DFT results

compound  space group  system  method  remark  result  experimental value
TaNbV2O10  P1  neutral O vacancy (site 1 of 10), 28-atom cell, from the pure elements  SOGGA  doubtful: it includes the strain energy of another functional's geometry  defect formation energy 2.06 eV  -
In6GaP7  Imm2, orthorhombic  cadmium incorporated on the indium sublattice (site 3 of 3), on 1 of 12 sublattice sites  hybrid DFT (HSE06)  -  calculated largest E_g near the Fermi energy 1.263 eV; calculated HOMO-LUMO energy gap ΔE_HL 0.000 eV  -
(11-20) MnFe2Ni surface  P3m1, trigonal  film 6.1 angstroms in thickness  HSE12s  doubtful: the cells may differ in a second way, such as a distortion that only some of them made, so their differences needn't come from the stated change  work function Φ 3.64 eV  -
Zn2SiO4  I-42m, tetragonal  -  BEEF-vdW  -  formation energy -2.08 eV/atom  Zn2SiO4 (willemite, R-3): formation enthalpy -391.9 kcal/mol (298 K)
Cs2NaTiCl6  Fm-3m  -  PET-OMat-S (machine-learned potential)  -  bulk modulus B 20 GPa  -
Ba2Al7Ge  P-4m2, tetragonal  -  HISS  -  electronic density of states near the Fermi level (within about 0.4 eV) 0.213 states/eV per atom  -
Ir5Pt  P4/mmm, tetragonal  -  DFT-PBEsol  -  min. optical phonon freq. at Γ (imag. as negative) 74.77 cm⁻¹  -
Ga3PAsSb  Cm, monoclinic  bismuth incorporated on the antimony sublattice (site 2 of 2), doped with 25% bismuth  DFT-PBEsol  -  calculated HOMO-LUMO energy gap ΔE_HL 0.000 eV  -
(11-20) BaSr2Ca4 surface  P3m1, trigonal  film 10.0 angstroms in thickness  r2SCAN+SOC  -  work function Φ 2.60 eV  -
Pd3C  R-3c, rhombohedral  -  PBEsol+DMFT  -  long-time d-shell moment in the paramagnet (maximum over sites) 0.015 Bohr magnetons; largest instantaneous d-shell moment m_inst 0.827 Bohr magnetons; quasiparticle mass enhancement 1.049  -
BaMgAg2In2  P-3m1, trigonal  -  DFT-PBEsol  -  elastic modulus C33 71.98 GPa; elastic modulus C44 20.88 GPa; polycrystalline Poisson's ratio ν (Hill average) 0.296  -
CaNiSi3  I4mm, tetragonal  -  DFT-PBEsol  without LO-TO splitting  maximum zone-center phonon frequency (no LO-TO splitting) 390 cm⁻¹  -
CuInBrI3  P1, triclinic  tellurium incorporated on the iodine sublattice (site 3 of 3), on 1 of 15 sublattice sites  DFT (r2SCAN)  -  net magnetic moment of the simulation cell (spin only) 1 Bohr magnetons; maximum atom-resolved spin moment 0.314 Bohr magnetons  -
NbAu4  I4/mmm  (001) surface, 10.2 Å film  DFT (r2SCAN)  -  average nearest-neighbor distance ⟨d_NN⟩ 2.893 Å; film thickness measured between the outermost atomic centers 8.134 Å; smallest interatomic separation 2.874 Å  -
RuAsTe  P-1, triclinic  -  mBEEF  -  calculated largest E_g near the Fermi energy 1.082 eV; calculated HOMO-LUMO energy gap ΔE_HL 1.082 eV  -
CaTi2N3  Immm, orthorhombic  -  DFT (LDA)  -  electronic density of states near the Fermi level (within about 0.2 eV) 0.374 states/eV per atom  -